Computed values

According to LAK on r2SCAN geometries, an O atom (bonded to 2 Ga and 1 Zn; 2.78 Å from the defect) at interstitial H (charge +1; as a hydroxyl; nearest metals Zn at 2.4 Å, Ga at 2.5 Å, Ga at 2.6 Å, In at 2.8 Å and In at 3.0 Å) in reduced-density amorphous InGaZnO₄ (ρ = 4.75 g cm⁻³) (remark: such values missed their lab check; a learned potential made the glass; includes a lasting rearrangement of the glass) has a C_Q(¹⁷O) of 4.96 MHz.